First-principles data

We ran optB88-vdW on a 2D form of WNbS2Se2 (No. 8) (1 layer) (remark: doubtful) and found that its workfunction is 6.03 eV.
We ran LDA on a sheet of As4P3I3 (Cm) (4 layers) (remark: doubtful) and found that its workfunction is 5.00 eV.
When a 2D form of SnCuO2 (No. 99) (3 layers) is calculated with rev-vdW-DF2 (remark: doubtful), the workfunction is 5.27 eV.
We ran revPBE on pyrite-type NiS2 (110) (No. 205) (7.8 Å film) and found that its workfunction is 5.00 eV.
We ran PBEsol on orthorhombic NiGe (001) (11.5 Å film) and found that its workfunction is 4.46 eV.
We ran PBE on a (001) film of MoSi2 (about 8 Å thick, with Al for the outermost Si) and found that its workfunction is 3.44 eV.
When the (0001) surface of PbTi3 (P63/mmc) (4.7 Å film) is calculated with rSCAN, the workfunction is 4.32 eV.
We ran r2SCAN on TiHfC2 (10-10) (No. 166) (5.5 Å film) and found that its workfunction is 4.01 eV.